Calculated properties

A neutral Ir-on-Hf antisite (14-fold site) in Hf6IrSb2 (space group P31m) (27-atom cell) was studied in DFT-LDA, where its density of states within about 0.4 eV of the Fermi level equals 0.685 states/eV per atom.
A neutral V vacancy in VCo7 (space group Fm-3m) (32-atom cell) was studied in r2SCAN meta-GGA (remark: doubtful), where its density of states within about 0.4 eV of the Fermi level equals 0.783 states/eV per atom, its spin polarisation near the Fermi level equals -65.16 %, its net spin moment of the cell equals 42.91 μB and its largest spin moment on one atom equals 2.049 μB.
Neutral Mo on the Pt site (Mo_{Pt}) (next to 4 Mg and 8 Pt) in MgMoPt6 (space group P4/mmm, #123) (32-atom supercell) was studied in TASK, where its density of states within about 0.4 eV of the Fermi level equals 0.735 states/eV per atom.
Within r2SCAN+SOC, a neutral Th-on-In antisite in Th2Pd2In (space group P4/mbm) (30-atom cell) is found to have a density of states within about 0.4 eV of the Fermi level of 0.734 states/eV per atom.
Substitutional Pb on the Ga site (Pb_{Ga}) (next to 1 P and 3 Sb) in Ga4InP2Sb3 (space group Cm, #8) (1 out of 12) was studied in r2SCAN+SOC, where its density of states within about 0.4 eV of the Fermi level equals 0.126 states/eV per atom.
Within GGA-PBEsol, substitutional Mg on the Mn site (Mg_{Mn}) (site 2 of 4) in Mn13Si3 (space group Pm-3m, #221) (1 out of 26) (remark: doubtful) is found to have a density of states within about 0.4 eV of the Fermi level of 1.057 states/eV per atom, a spin polarisation near the Fermi level of 54.70 %, a net spin moment of the cell of 9.075 μB and a largest spin moment on one atom of 2.161 μB.
Within r2SCAN meta-GGA, Ti4CN3 (space group Cmmm) is found to have a density of states within about 0.4 eV of the Fermi level of 0.360 states/eV per atom.
Substitutional Cu on the Mg site (Cu_{Mg}) in Al3MgRu2 (space group P4/mmm, #123) (1 out of 9) was studied in HISS (remark: doubtful), where its density of states within about 0.4 eV of the Fermi level equals 0.170 states/eV per atom.
Within HSE06 hybrid DFT, a neutral Al-on-Ni antisite in Ti2PtNiCu2Al2 (space group P-4m2) (32-atom cell) is found to have a density of states within about 0.4 eV of the Fermi level of 0.263 states/eV per atom.
Within HSE12s, Sc2CuSe4 (space group I41/amd) is found to have a density of states within about 0.4 eV of the Fermi level of 0.358 states/eV per atom.
A neutral Ta monovacancy (V_{Ta}) (site 1 of 3) in C8NbTa6W (space group Immm, #71) (32-atom supercell) was studied in TM, where its density of states within about 0.4 eV of the Fermi level equals 0.305 states/eV per atom.
Within vdW-DF-C09, substitutional Zr on the Nb site (Zr_{Nb}) in LaLi3Nb4O12 (space group Im-3, #204) (1 out of 8) is found to have a density of states within about 0.4 eV of the Fermi level of 0.178 states/eV per atom.
Zn substituting for Ni in BiNiF6 (space group R-3) (1 in 4) was studied in r2SCAN+rVV10, where its density of states within about 0.4 eV of the Fermi level equals 0.186 states/eV per atom.
Within r2SCAN meta-GGA, Pt substituting for Ti in L12 TiAl3 (space group Pm-3m) (1 in 8) is found to have a density of states within about 0.4 eV of the Fermi level of 0.442 states/eV per atom.
Within OFR2, substitutional Pb on the Ga site (Pb_{Ga}) in L21 GaPd2Sc (25% Pb substitution) is found to have a density of states within about 0.4 eV of the Fermi level of 0.500 states/eV per atom.
Sn substituting for V in V2PdAuS4 (space group P-3m1) (1 in 8) was studied in rev-vdW-DF2, where its density of states within about 0.4 eV of the Fermi level equals 0.448 states/eV per atom, its spin polarisation near the Fermi level equals -4.10 %, its net spin moment of the cell equals 1.46 μB and its largest spin moment on one atom equals 0.451 μB.